Crystal  Symmetry  Case  Method  Mean O–B distance over 2 neighbors of the defect O with the longer nearest-B distance [Å]  Average O–B bond length (2 bonds) for the defect O atom closer to its nearest B [Å]
h-BN  P63/mmc  O on N's site next to O on N's site, at the measured lattice, charge 0, C1 symmetry  RPBE  1.390  1.397